## Cu4In4Se5S3 in Imm2, #44
PBEsol results
E_mix (ref. CuInS2 and CuInSe2, both P-4m2): 5.767 meV per atom